DFT results

Task: estimate the one-shot HSE06 on r²SCAN+rVV10 orbitals and geometries result for a free-standing (111) slab of monoclinic (P21/c) ZrO2 with 5 cation layers (surface peroxide formed by adding 4 O to each face of the 49 Å² cell) (remark: not checked against measurements).
Answer: surface energy σ (mean of both faces, relative to the crystal and free O2 at 0 K) 2.07 J/m², E − E_ref (ref.: bulk monoclinic P21/c with isolated O2 at 0 K) 639.2 meV per cation, ΔE_rxn for bare film + O2 → surface peroxide, per O added (negative if exothermic) 0.640 eV and IE shift vs. bare film (from bulk Ev, avg. of both faces) 1.20 eV

Task: estimate the HSE06 on r²SCAN+rVV10 geometries result for a free-standing (100) slab of monoclinic (P21/c) HfO2 with 6 cation layers (adsorbate-free) (remark: not checked against measurements).
Answer: surface energy σ (mean of both faces) 1.82 J/m², energy above the bulk monoclinic (P21/c) polymorph 515.5 meV per cation and absolute electrostatic potential energy difference between the vacuum regions on either side of the slab 0.00 eV

Task: estimate the PBEsol on r²SCAN+rVV10 geometries result for a vacuum-separated Hf0.5Zr0.5O2 (100) slab containing 6 cation planes and constructed from the non-centrosymmetric orthorhombic structure (space group Pca2_1) (c-axis polarization, alternating hafnium and zirconium planes, H2O uptake of 2 per 26 Å² per side) (remark: the same calculation in r2SCAN+rVV10 missed its lab check).
Answer: surface energy σ (mean of both faces, relative to the crystal and free H2O at 0 K) -0.14 J/m² and average adsorption energy E_ads per H2O molecule, referenced to the clean slab (negative if favourable) -1.339 eV